Simulation summary

Within DFT-PBEsol, a (10$\bar{1}$0)-oriented hexagonal diamond elemental silicon surface (film thickness: 16.7 Å, termination: H) is found to have an electron affinity (EA) of 3.90 eV.

Within DFT (LDA), a (10$\bar{1}$0)-oriented In$_6$PN$_5$ surface in P31m (t$_{film}$ = 10.9 Å) is found to have an electron affinity (EA) of 4.96 eV.

The (11-20) surface of ScGaN2 in R-3m (7.8 Å film) was studied in DFT-PBEsol, where its electron affinity (EA) equals 3.22 eV.

A neutral Se-on-S antisite (site 2 of 4) in a sheet of Hf3S4Se2 (27-atom cell) was studied in hybrid DFT (HSE06) (remark: doubtful), where its electron affinity (EA) equals 4.73 eV.

A sheet of ScSbSeTe2 in R3m (1 layer) was studied in r2SCAN+rVV10 (remark: doubtful), where its electron affinity (EA) equals 3.27 eV.

a (111)-oriented cubic cesium hexaiodozirconate surface (t$_{film}$ = 13.3 Å) was studied in DFT (r2SCAN), where its electron affinity (EA) equals 3.68 eV.

Within PBE+D3(BJ), a (110)-oriented zinc-blende indium mononitride surface (t$_{film}$ = 10.6 Å) is found to have an electron affinity (EA) of 4.75 eV. Experimentally, InN (P63mc) has an electron affinity of 5.7 eV.

The (010) surface of InI in Cmcm (18.7 Å film) was studied in DFT-PBEsol, where its electron affinity (EA) equals 3.40 eV.

a (100)-oriented ordered AlP$_{0.6}$As$_{0.4}$ surface in Imm2 (t$_{film}$ = 3.9 Å) was studied in DFT-PBEsol, where its electron affinity (EA) equals 3.81 eV.

Within DFT-PBE, a (10$\bar{1}$0)-oriented ordered Mg$_{0.5}$Zn$_{0.5}$Se surface in P6$_3$mc (t$_{film}$ = 7.2 Å) is found to have an electron affinity (EA) of 4.07 eV.

Within DFT-PBEsol, a substitutional Al impurity at the Cd site in a sheet of cadmium diiodide (CdI$_2$) (+2.25% in-plane biaxial strain, 14.3% Al doping) is found to have an electron affinity (EA) of 4.20 eV.

Within DFT (LDA), a sheet of silver tetrachloroaluminate (AgAlCl$_4$) in C2/m (2 monolayers) is found to have an electron affinity (EA) of 3.81 eV.

A (001) film of HfO2 (about 13 Å thick) was studied in DFT-PBE, where its electron affinity (EA) equals 2.35 eV.

Within RPBE, a (11$\bar{2}$0)-oriented MgCd$_3$SSe$_3$ surface in R3m (t$_{film}$ = 10.6 Å) is found to have an electron affinity (EA) of 3.84 eV.

Within HSEsol, a (100)-oriented TiWO$_5$ surface in Pmn2$_1$ (t$_{film}$ = 7.6 Å) is found to have an electron affinity (EA) of 4.56 eV.

The (101) face of bismuth oxyselenide (Bi$_2$O$_2$Se) in I4/mmm (t$_{film}$ = 7.5 Å) was studied in DFT (r2SCAN), where its electron affinity (EA) equals 2.90 eV.